Ti2N (dititanium nitride) (P42/mnm, tetragonal), H_i diffusion, H at the maximum of the energy profile for [001] diffusion, neighboring 6 Ti | r2SCAN meta-GGA | d_min(H-Ti) 1.88 Å | shortest distance from H to any Ti site of the undistorted host lattice 1.78 Å | H hop length 1.51 Å